First-principles data

- V_Si defect in the near-interface region of SiO₂-on-Si₀.₇₅Ge₀.₂₅(110) with Si₀.₇₅Ge₀.₂₅ pseudomorphically strained to Si, within Si₀.₇₅Ge₀.₂₅, 2.9 Å from interface no. 1: HISS (remark: one site in one model; includes a wider rearrangement of the stack; its rebonding leaves an atom further out short of a bond; the same calculation in HSE06 missed its lab check) transition level above valence band of Si0.75Ge0.25 (+1/0) 0.02 eV, transition level above valence band of Si0.75Ge0.25 (0/-2) 1.03 eV